Calculated properties

An In atom (bonded to 6 O; 3.76 Å from the defect) at interstitial H (charge -1; as H on metal; nearest metals Zn at 1.7 Å, In at 1.8 Å, Ga at 3.0 Å, Zn at 3.0 Å and Ga at 3.5 Å) in InGaZnO₄ quenched into the amorphous state at 270 K ps⁻¹ was studied in r2SCAN (remark: such values missed their lab check, which had only other elements; a learned potential made the glass; usually not the lowest form at this charge), where its ¹¹⁵In NQCC (C_Q) equals -177 MHz and its quadrupole asymmetry parameter η equals 0.20.

An In atom (bonded to 6 O; to 5 O without the defect; 3.69 Å from the defect) at interstitial H (charge +1; as a hydroxyl; nearest metals Zn at 2.4 Å, In at 2.6 Å, Zn at 2.6 Å, Ga at 2.7 Å and In at 2.8 Å) in a-In–Ga–Zn–O with cation ratio In:Ga:Zn = 2:1:1 was studied in r2SCAN (remark: such values missed their lab check, which had only other elements; a learned potential made the glass; includes a lasting rearrangement of the glass), where its ¹¹⁵In NQCC (C_Q) equals 216 MHz and its quadrupole asymmetry parameter η equals 0.79.